| compound | symmetry | system | functional | result | measured |
|---|---|---|---|---|---|
| AgCuAl2Se4 | I-4 | (101) surface | DFT-r2SCAN | E_surf 0.4 J m⁻² | - |
| NbXe₈I₇F₅₆(001) surface | I4, tetragonal | - | r2SCAN+rVV10 | E_surf 0.1 J m⁻² | - |
| Ca2TaMoO6 | P21/m | - | r2SCAN+U | G 87 GPa; Young's modulus E 223 GPa | - |
| α-mercurous molybdate | C2/c, monoclinic | - | DFT-r2SCAN | ε_elec from r2SCAN 6.17 | - |
| KBaTa₂O₆ | Fm-3m, cubic | - | r2SCAN+rVV10 | E_f -3.1 eV/atom | - |
| Gd₇Sc₈VO₁₆ | R-3m, rhombohedral | - | DFT-r2SCAN | V/N 17 Å^3/atom | - |
| PbSn2As2 | R-3m | - | r2SCAN+rVV10 | V/N 26 Å^3/atom | - |
| Mn3Fe2Si3 | P63/mcm | (0001) surface, slab: large | RPBE | DFT-RPBE adsorption energy E_ads of N -0.26 eV | - |
| BaMg₅Sb₄ | P-3m1, trigonal | - | DD-r2SCANH with spin-orbit coupling | calculated E_gap 1.0 eV | - |
| scandium arsenate | P2/c, monoclinic | non-spin-polarized | DFT-HSE06 | calculated minimum direct band gap 5.19 eV; mass density 4.97 g/cm^3 | - |
| Ti₂Si(11-20) surface | P-62m, hexagonal | - | DFT-r2SCAN | E_surf 2.4 J m⁻² | - |
| Ni4B3 | Pnma | - | DFT-PBEsol | mass density 7.77 g/cm^3; signed distance to the hull of all other phases (positive above) -20 meV/atom; DOS(EF) 0.41 per eV per atom | density 7.55 g/cm³ (o-Ni4B3, orthorhombic) |